{"compound": "aqueous cleavage of the Hf-O bond of Hf(OH)3-OZr(OH)3 (a cluster model of doped or mixed HfO2) by acid hydrolysis with H3O⁺", "system": "hydrolysis reaction, 3 additional explicit waters, etchant concentration 1 mol/L", "method": "ωB97M-V/SMD//B3LYP-D4", "remark": "this method missed its lab check; includes the metal's uptake of water; the metal may hold too few waters; forms with a further bridge, which can be much lower, were left out", "electronic energy ΔE of the prereaction complex referenced to the free reactants [kJ/mol]": -177.5, "classical barrier height for Hf–O bond rupture relative to separated reactants [kJ/mol]": -123.8, "relative electronic energy of the product complex (separated reactants set to zero) [kJ/mol]": -152.7}
{"compound": "hydrogenated amorphous carbon with 36 atomic percent hydrogen (simulated as C₉₆H₅₄)", "system": "one triplet O2 molecule, bottleneck of a single cell, C23 ring, center 1.54 Å from nearest unperturbed host atom, min. contact O–H 2.02 Å", "method": "transition-state theory on r2SCAN+rVV10", "remark": "not checked against measurements; the glass is a bond-switching model; the search can miss sites where the gas takes an electron or reacts; may hold only below about 10^5 Pa; the top is approximate, as no saddle converged; uncertain by an order of magnitude or more; a real film may be far more permeable", "log₁₀[P/(mol m⁻¹ s⁻¹ Pa⁻¹)] (that cell, dilute gas, 25 °C)": -37.4}
{"compound": "Ru(0001) with 1.0 Cl per nm² on its terrace", "system": "etch step *RuCl2 + *Cl → RuCl3(g) (the Ru is an adatom, and takes Cl from the terrace), 1.01 nm² cell", "method": "rev-vdW-DF2//r2SCAN+rVV10", "remark": "not checked against measurements; the open-shell product is less sure; the products lie above the transition state; the saddle covers only part of the step; the saddle may be that of another motion", "effective activation energy E_a,eff (largest uphill climb from any state to a later one, desorption included) [eV]": 6.10}
{"compound": "reaction AlH₂(OH₂)(g) + e⁻ → AlH₂⁻(g) + H₂O(g)", "method": "B2GP-PLYP-D3(BJ)//ωB97X-D3(BJ)", "remark": "not checked against measurements", "minimum energy thermochemically required for the reaction at 0 K [eV]": -0.34}
{"compound": "gaseous CdMe⁻", "system": "singlet, anion of: methylcadmium", "method": "ωB97X-D3(BJ)", "q_Hirshfeld(Cd) [e]": -0.46, "Hirshfeld charge on the CH₃ ligand [e]": -0.54}
{"compound": "2H-WS2 (P63/mmc) with As on 1% of the S sites (3.7×10²⁰ cm⁻³)", "system": "bulk layered crystal, periodic array of neutral dopants, at the undoped r2SCAN+rVV10 lattice, no spin-orbit coupling", "method": "LAK on r2SCAN+rVV10 geometries", "remark": "not checked against measurements", "number of free holes per dopant atom": 1}
{"compound": "zirconium tin carbide MAX phase", "system": "after r2SCAN structural relaxation", "method": "r2SCAN + spin-orbit coupling + Boltzmann transport with a constant relaxation time", "remark": "the same calculation in r2SCAN missed its lab check on Hall coefficients for a constant mean free path; a component's sign depends on the scattering that is assumed", "ordinary Hall effect (OHE) coefficient in a weak a-axis magnetic field at 295 K (negative for electrons) [×10⁻¹⁰ m³/C]": -4.17, "ordinary part of the weak-field Hall coefficient at 295 K for H//c (R_H < 0 if electron-like) [×10⁻¹⁰ m³/C]": -1.09, "orientation-averaged normal Hall coefficient at 295 K (low field, negative for n-type conduction) [×10⁻¹⁰ m³/C]": -3.14}
{"compound": "amorphous InGaZnO4 (cooled at 270 K/ps)", "system": "O atom (bonded to 1 In, 1 Ga and 2 Zn at 1.92 to 2.36 Å), defect-free, quenched sample 7", "method": "LAK on r2SCAN geometries", "remark": "such values missed their lab check; a learned potential made the glass", "oxygen-17 quadrupolar coupling C_Q [MHz]": 3.38}
{"compound": "isolated neutral O–Se diatomic system", "system": "lowest electronic state obtained, classical binary collision, repulsive part of the potential only, energy in the centre-of-mass frame", "method": "scalar-relativistic CCSD(T)", "remark": "not checked against measurements", "elastic momentum-transfer cross section Q_m at 100 eV [Å²]": 2.50, "elastic momentum-transfer cross section Q_m at 300 eV [Å²]": 1.50, "elastic momentum-transfer cross section Q_m at 1000 eV [Å²]": 0.701, "elastic momentum-transfer cross section Q_m at 3000 eV [Å²]": 0.313}
{"compound": "sinoite (disilicon dinitride oxide)", "system": "carbon substituting for nitrogen complexed with a nitrogen monovacancy (C_N–V_N), charge +3, spin 1/2, about C1 symmetry, nucleus: N with 3 Si at 1.64 to 1.76 Å, 2.88 Å from the atom with the most spin", "method": "PBEsol on HSE06 geometries", "¹⁴N Fermi contact hyperfine constant [MHz]": 5.81, "b(¹⁴N) in A∥ = a + 2b [MHz]": 2.28, "¹⁴N quadrupole coupling constant e²qQ/h [MHz]": -1.91, "spin-up minus spin-down electron count in the atom's Voronoi cell [electrons]": 0.042}
{"compound": "amorphous oxide of In and Zn in the atomic ratio 2:1", "system": "O atom (bonded to 4 In at 2.11 to 2.29 Å), defect-free, melt-quenched sample 2", "method": "LAK on r2SCAN geometries", "remark": "such values missed their lab check; a learned potential made the glass", "oxygen-17 quadrupolar coupling C_Q [MHz]": -1.65}
{"compound": "the reaction Al(C2H5)3Cl* + TaCl4* → Al(C2H5)2Cl* + Ta(C2H5)Cl4* on Al-terminated Al3Ta(110)", "method": "r2SCAN+rVV10//rev-vdW-DF2", "remark": "the same calculation in rev-vdW-DF2 missed its lab check; the program warned about an electronic state; the surface itself rearranges", "activation energy relative to the separately adsorbed reactants [eV]": 1.76}
{"compound": "the gas-phase dissociative ionization e⁻ + AlH(OMe)2 → Al(OMe)2⁺ + H + 2 e⁻", "method": "CCSD(T)//ωB97X-D3(BJ)", "remark": "not checked against measurements", "minimum energy thermochemically required for the reaction at 0 K [eV]": 10.48}
{"compound": "the reaction W(CH3)6* → W(CH2)(CH3)5* + H* on Si-terminated tetragonal WSi2(112)", "method": "harmonic transition-state theory on RPBE//rev-vdW-DF2", "remark": "only an estimate, as no saddle converged; the reactant is unbound in this method, so this means little", "log10 k_fwd (s⁻¹) at 200 °C": 1.4, "log10 k_fwd (s⁻¹) at 300 °C": 3.1, "log10 k_fwd (s⁻¹) at 400 °C": 4.3}
{"compound": "non-crystalline In–Ga–Zn oxide with [In]:[Ga]:[Zn] = 3:1:1", "system": "O atom (bonded to 3 In; 2.88 Å from the defect) at interstitial H (charge +1; as a hydroxyl; nearest metals Zn at 2.4 Å, In at 2.6 Å, Ga at 2.7 Å, In at 3.1 Å and In at 3.1 Å)", "method": "LAK on r2SCAN geometries", "remark": "such values missed their lab check; a learned potential made the glass", "oxygen-17 quadrupolar coupling C_Q [MHz]": 4.41}
{"compound": "CuLa₂Ge₆", "space_group": "Amm2, orthorhombic", "system": "structure optimized with r2SCAN, axes chosen so that c > a > b", "method": "HSE06", "v_F (Fermi-surface average) [×10⁵ m/s]": 8.12}
{"compound": "elementary step C2* → 2C* on CoSi(100) terminated by both Co and Si", "method": "harmonic transition-state theory on r2SCAN+rVV10//rev-vdW-DF2", "remark": "the same calculation in rev-vdW-DF2 missed its lab check on barriers; the surface itself rearranges; the slab's lower magnetic state isn't used", "log10 k_fwd (s⁻¹) at 200 °C": -11.9, "log10 k_fwd (s⁻¹) at 300 °C": -7.6, "log10 k_fwd (s⁻¹) at 400 °C": -4.5, "base-10 logarithm of the per-site reverse rate constant in s⁻¹ at 300 °C and unit coverages": 5.0}
{"compound": "rupture of the Si–N linkage upon HF₂⁻ attack on Si(NH₂)₂F–NHSiH₃ (a molecular model of silicon nitride) in aqueous media", "system": "6 extra explicit H2O, [etchant] = 1 M, associative alternative to the lowest pathway found", "method": "PBE0-D3(BJ)/SMD//B3LYP-D4", "remark": "this method missed its lab check; ωB97M-V's Si-N barriers are far below those from measured etch rates", "activation free energy at 25 °C (largest rise from the reactants or any earlier minimum) [kJ/mol]": 60.3}
{"compound": "isolated neutral Sr–Pd diatomic system", "system": "lowest electronic state found, relative to the separated-atom limit", "method": "scalar-relativistic ωB97M-V", "remark": "not checked against measurements", "pair interaction energy at an interatomic distance of 0.3 Å [eV]": 10451.5, "pair interaction energy at an interatomic distance of 0.35 Å [eV]": 7101.7, "pair interaction energy at an interatomic distance of 0.4 Å [eV]": 5040.4, "pair interaction energy at an interatomic distance of 0.45 Å [eV]": 3540.9, "pair interaction energy at an interatomic distance of 0.5 Å [eV]": 2552.1, "pair interaction energy at an interatomic distance of 0.6 Å [eV]": 1440.6}
{"compound": "atomic I adsorbed on Si-terminated ZrSi2(021) (axes c < a < b)", "method": "rev-vdW-DF2", "change in zero-point vibrational energy (ZPVE) upon adsorption [eV]": 0.02, "net QTAIM charge on the adsorbate [e]": -0.44, "Δφ on adsorption at 0.92 nm² per adsorbate [eV]": -0.21, "harmonic ν_max of the adsorbate [cm-1]": 126}
{"compound": "Mo_Rh in the first atomic plane of stepped Rh(211)", "method": "rev-vdW-DF2", "remark": "this method missed its lab check on pure metals", "formation energy of substitutional Mo on the Rh site (referenced to the elemental solids) [eV]": -0.21, "energy of segregation from the corresponding site 4.5 Å deep to this site (negative if favorable) [eV]": 0.64}
{"compound": "hydroxylated (0001) surface of α-Al₂O₃ at a bridging OH coverage of 15.3 nm⁻²", "system": "band of the O-H stretch of OH bonded to Mo (one mode per cell) at the reacting site after the step O-MoF5* + H2O → O-MoF4(OH)* + HF (earlier: MoF6 binds at O-H and loses F as HF), lateral cell size 1.4 nm²", "method": "rev-vdW-DF2", "remark": "not checked against measurements; the product may have lower forms", "infrared intensity per cell for polarization perpendicular to the surface [km/mol]": 30}
{"compound": "amorphous Ga2O3", "system": "O atom (bonded to 3 Ga; 3.40 Å from the defect) at an O vacancy (charge +2; the missing O was bonded to 4 Ga; nearest metals Ga at 2.1 Å, Ga at 2.2 Å, Ga at 2.3 Å, Ga at 2.4 Å and Ga at 3.3 Å)", "method": "r2SCAN", "remark": "such values missed their lab check; a learned potential made the glass", "oxygen-17 quadrupolar coupling C_Q [MHz]": 3.36, "quadrupolar asymmetry parameter η_Q": 0.24}
{"compound": "tetragonal (P42/nmc) Hf0.5Zr0.5O2 with La on 3.12% of the cation sites, Al on 3.12% of the cation sites and compensating vacancies on 1.56% of the O sites", "system": "stress-free, one quasi-random Hf15Zr15LaAlO63 cell", "method": "r2SCAN+rVV10", "remark": "the tetragonal cell is distorted, and is tetragonal only on average", "average effective coordination number of Al": 4.3, "average bond distance of Al to its bonded neighbors [Å]": 1.850, "average effective coordination number of O": 3.3, "average bond distance of O to its bonded neighbors [Å]": 2.133}
{"compound": "amorphous In-Ga-Zn oxide (In:Ga:Zn = 4:2:3)", "system": "12 non-hydroxyl O atoms (those within 4 Å of the defect) at interstitial H (charge -1; as a hydroxyl; nearest metals In at 2.6 Å, In at 2.8 Å, Zn at 2.8 Å, In at 2.9 Å and Zn at 3.0 Å)", "method": "r2SCAN", "remark": "not checked against measurements; a learned potential made the glass; it may ionize in a larger cell; metals trap two of the electrons, and in HSE06 such forms are almost never as stable as charge +1; without the cell's charged background, about 0.2 eV higher per unit of positive charge", "mean initial-state O 1s core-level shift (CLS) in binding energy vs. the same atoms without the defect [eV]": -0.20}
{"compound": "B2* dissociation into 2 B* on the Al/Co-terminated CoAl(110) surface", "method": "harmonic transition-state theory on r2SCAN+rVV10//rev-vdW-DF2", "remark": "the same calculation in rev-vdW-DF2 missed its lab check on barriers; the surface itself rearranges; the saddle has no imaginary mode on a rigid slab; the energy of spin polarization is rev-vdW-DF2's; the slab's lower magnetic state isn't used", "log10 k_fwd (s⁻¹) at 200 °C": 12.6, "log10 k_fwd (s⁻¹) at 300 °C": 12.8, "log10 k_fwd (s⁻¹) at 400 °C": 12.9}
{"compound": "hcp Ru(0001) / about 10 Å of melt-quenched TaN / fcc Cu(111) junction", "system": "mean of 3 small samples, listed from the bottom up, matched at 12:13 surface cells, strained by up to 1.4%, each crystal's close-packed rows turned from the last one's by 16°", "method": "r2SCAN + Landauer transport", "remark": "this method missed its lab check on sharp joins of pure metals; a learned potential made the glass", "Sharvin-corrected specific resistance [fΩ m²]": 4.79}
{"compound": "H at the Σ3 symmetric tilt GB (coherent twin, plane (112), axis [11̄0]) in bcc Mo", "system": "interstitial solute, 1.37×10¹⁴ atoms/cm²", "method": "r2SCAN", "closest H-Mo approach [Å]": 1.96, "net atomic charge of the H solute from Bader analysis [e]": -0.49, "additional expansion perpendicular to the boundary plane vs. the clean boundary [Å]": 0.02}
{"compound": "3C-carborundum", "space_group": "F4̄3m, cubic", "system": "interstitial hydrogen atom (Hᵢ), global-minimum configuration found for each charge state", "method": "HSE06", "remark": "not checked against measurements", "hydrostatic strain-induced shift in formation energy for charge state q = +1 at ΔV/V = -1.5%, with E_F at the valence band maximum [meV]": 40, "hydrostatic strain-induced shift in formation energy for charge state q = +1 at ΔV/V = +1.5%, with E_F at the valence band maximum [meV]": -40, "change in defect formation energy at -2% biaxial strain in the (001) plane, most favorable orientation, charge state +1, Fermi level at the VBM [meV]": 130, "change in defect formation energy at +2% biaxial strain in the (001) plane, most favorable orientation, charge state +1, Fermi level at the VBM [meV]": 34, "change in defect formation energy at -1% strain under uniaxial stress along [110] for charge state +1, most favorable orientation, Fermi level at the VBM [meV]": 63, "change in defect formation energy at +1% strain under uniaxial stress along [110] for charge state +1, most favorable orientation, Fermi level at the VBM [meV]": -7}
{"compound": "amorphous Ta₂O₅ with 4.7 OH per 100 Å² of surface", "system": "reaction [C5H7O2]* + HfCl4 → Cl* + [C5H7O2]HfCl3* at a full inhibitor layer of acetylacetone (enol) (bound by Hacac + OH* → C5H7O2* + H2O; 3.1 per nm²), 10 Pa gas pressure, 1.27 nm² cell", "method": "transition-state theory on r2SCAN+rVV10", "remark": "not checked against measurements; from a constrained structure, not a true saddle; in the adsorbed product the ligand only bridges to the surface; one patch of a glass that a learned potential made; the product can fall back, so it assumes a further step that takes 1 s; the slab has a lower form; the top may be a constrained point on the way into the layer; with estimated vibrations", "log10 of the site-normalised net rate (s⁻¹) at 150 °C, parallel reactions not considered": -7.8, "log10 of the site-normalised net rate (s⁻¹) at 250 °C, parallel reactions not considered": -6.3, "log10 of the site-normalised net rate (s⁻¹) at 350 °C, parallel reactions not considered": -5.3}
{"compound": "O-vacancy defect in an a-In-Zn-O film composition of In:Zn = 5:1 (atomic)", "system": "S3 (174-atom structural model)", "method": "HSE06 + transition-state theory with r2SCAN prefactors", "remark": "a learned potential made the glass; not checked against measurements; corrected for the glass's own relaxation", "Arrhenius activation energy of the defect diffusivity (q = +2, 100–400 °C) [eV]": 1.39, "log10 D_0 (cm²/s), q = +2, 100–400 °C": -0.4}
{"compound": "the gas-phase reaction [Zr(OiPr)4]2 → 2 Zr(OiPr)4", "method": "a collision-limit estimate on ωB97M(2)//PBE0-D3(BJ)", "remark": "not checked against measurements", "log10 k_∞ (s⁻¹), upper bound, 200 °C": 6.8, "log10 k_∞ (s⁻¹), upper bound, 300 °C": 9.8, "log10 k_∞ (s⁻¹), upper bound, 400 °C": 11.8}